## triclinic DMACuCl3 in P1̄
r2SCAN+rVV10 results
average Bader charge of N: -1.11 e
average Bader charge of H: 0.18 e
average Bader charge of Cu: 0.99 e
average Bader charge of C: 0.26 e
average Bader charge of Cl: -0.60 e

## tetragonal YTaPt₆ in P4/mmm
DFT (r2SCAN) results
average Bader charge of Y: 1.81 e
average Bader charge of Ta: 1.88 e
average Bader charge of Pt: -0.62 e

## tetragonal Hf₃Pd₄Bi₂Sb₂ in I4̄2m
DFT (r2SCAN) results
average Bader charge of Hf: 1.73 e
average Bader charge of Pd: -1.06 e
average Bader charge of Bi: -0.29 e
average Bader charge of Sb: -0.17 e

## monoclinic PdPtSb₄ in P2₁/c
DFT (r2SCAN) results
average Bader charge of Pd: -0.53 e
average Bader charge of Pt: -0.89 e
average Bader charge of Sb: 0.35 e

## tetragonal CoNiRh₂ in P4/mmm
DFT (r2SCAN) results
average Bader charge of Co: 0.45 e
average Bader charge of Ni: 0.13 e
average Bader charge of Rh: -0.29 e

## monoclinic caesium sulfamate in P2₁/c
DFT (r2SCAN) results
average Bader charge of Cs: 0.92 e
average Bader charge of N: -1.38 e
average Bader charge of H: 0.45 e
average Bader charge of S: 3.87 e
average Bader charge of O: -1.44 e

## BaAg2P4 in Fddd
DFT (r2SCAN) results
average Bader charge of Ba: 1.42 e
average Bader charge of Ag: 0.11 e
average Bader charge of P: -0.41 e

## rhombohedral KPmSe₂ in R3̄m
r2SCAN+rVV10 results
average Bader charge of K: 0.80 e
average Bader charge of Pm: 1.88 e
average Bader charge of Se: -1.34 e

## orthorhombic HoMnCu₄P₃ in Pnma
DFT (r2SCAN) results
average Bader charge of Ho: 1.70 e
average Bader charge of Mn: 1.00 e
average Bader charge of Cu: 0.18 e
average Bader charge of P: -1.14 e

## TbCuB5O10 in Ibam
r2SCAN+U results
average Bader charge of Tb: 2.32 e
average Bader charge of Cu: 1.29 e
average Bader charge of B: 2.44 e
average Bader charge of O: -1.58 e

## K8HI4Br3 in R-3m
r2SCAN+rVV10 results
average Bader charge of K: 0.83 e
average Bader charge of H: -0.81 e
average Bader charge of I: -0.82 e
average Bader charge of Br: -0.84 e

## tetragonal Zr₄CrBi₂ in I4/mcm
DFT (r2SCAN) results
average Bader charge of Zr: 1.09 e
average Bader charge of Cr: -1.66 e
average Bader charge of Bi: -1.34 e

## orthorhombic NiMnNp₂S₅ in Cmc2₁
DFT (r2SCAN) results
average Bader charge of Ni: 0.55 e
average Bader charge of Mn: 1.26 e
average Bader charge of Np: 1.89 e
average Bader charge of S: -1.12 e

## cubic AgIr₂S₄ in Fd3̄m
DFT (r2SCAN) results
average Bader charge of Ag: 0.45 e
average Bader charge of Ir: 0.62 e
average Bader charge of S: -0.42 e

## orthorhombic bismuth chromite
r2SCAN+U results
average Bader charge of Bi: 1.97 e
average Bader charge of Cr: 1.87 e
average Bader charge of O: -1.28 e

## triclinic C₈H₁₄F₂O₅ in P1̄
r2SCAN+rVV10 results
average Bader charge of C: 0.60 e
average Bader charge of H: 0.17 e
average Bader charge of O: -1.17 e
average Bader charge of F: -0.68 e

## AgZnScCl6 in P-31c
DFT (r2SCAN) results
average Bader charge of Ag: 0.68 e
average Bader charge of Zn: 1.24 e
average Bader charge of Sc: 2.02 e
average Bader charge of Cl: -0.66 e

## PrCr2Al20 in Fd-3m
DFT (r2SCAN) results
average Bader charge of Pr: 1.13 e
average Bader charge of Cr: -1.46 e
average Bader charge of Al: 0.09 e

## tetragonal Nb₅MoRu₂ in I4/mmm
DFT (r2SCAN) results
average Bader charge of Nb: 0.66 e
average Bader charge of Mo: -0.53 e
average Bader charge of Ru: -1.37 e

## trigonal KCdAcCl₆ in P3̄1c
r2SCAN+rVV10 results
average Bader charge of K: 0.87 e
average Bader charge of Cd: 1.23 e
average Bader charge of Ac: 2.28 e
average Bader charge of Cl: -0.73 e

## monoclinic Rb₃Pb₂USe₆ in C2/m
r2SCAN+rVV10 results
average Bader charge of Rb: 0.79 e
average Bader charge of Pb: 0.97 e
average Bader charge of U: 2.02 e
average Bader charge of Se: -1.05 e

## Ba2SiN2 in Cmce
DFT (r2SCAN) results
average Bader charge of Ba: 1.38 e
average Bader charge of Si: 1.42 e
average Bader charge of N: -2.09 e

## monoclinic LiTl₃S₂ in C2/m
r2SCAN+rVV10 results
average Bader charge of Li: 0.88 e
average Bader charge of Tl: 0.48 e
average Bader charge of S: -1.15 e

## UPdSb in P63/mmc
DFT (r2SCAN) results
average Bader charge of U: 1.54 e
average Bader charge of Pd: -0.82 e
average Bader charge of Sb: -0.72 e

## cubic Nd₃Ga in Pm3̄m
DFT (r2SCAN) results
average Bader charge of Nd: 0.58 e
average Bader charge of Ga: -1.75 e

## Zn5Bi in P6/mmm
DFT (r2SCAN) results
average Bader charge of Zn: -0.03 e
average Bader charge of Bi: 0.13 e

## PbInCrF6 in P-31c
r2SCAN+U results
average Bader charge of Pb: 1.64 e
average Bader charge of In: 0.98 e
average Bader charge of Cr: 2.05 e
average Bader charge of F: -0.78 e

## cubic La₁₂MgNi₆ in Im3̄
DFT (r2SCAN) results
average Bader charge of La: 0.81 e
average Bader charge of Mg: -0.99 e
average Bader charge of Ni: -1.36 e

## orthorhombic SrRhGa₄ in Cmcm
DFT (r2SCAN) results
average Bader charge of Sr: 1.31 e
average Bader charge of Rh: -1.11 e
average Bader charge of Ga: -0.05 e

## tetragonal ZrVSi in P4/nmm
DFT (r2SCAN) results
average Bader charge of Zr: 1.31 e
average Bader charge of V: 0.56 e
average Bader charge of Si: -1.87 e

## orthorhombic Sc₂GaTe in Cmcm
DFT (r2SCAN) results
average Bader charge of Sc: 1.49 e
average Bader charge of Ga: -1.58 e
average Bader charge of Te: -1.41 e

## La2NbIr3Ge4 in P-4m2
DFT (r2SCAN) results
average Bader charge of La: 1.60 e
average Bader charge of Nb: 1.03 e
average Bader charge of Ir: -1.31 e
average Bader charge of Ge: -0.08 e